Computed values

crystal & space group & method & result & measured \\
\hline
KGeIO6 & P312 & r2SCAN meta-GGA & calculated minimum direct band gap 3.58 eV & - \\
akimotoite (magnesium metasilicate) & R-3 & r2SCAN meta-GGA & crystal density 3.81 g/cm^3; decomposition energy (negative if stable) 109 meV per atom; cohesion energy 5.94 eV atom⁻¹ & density = 3.81 g/cm³ (ilmenite) \\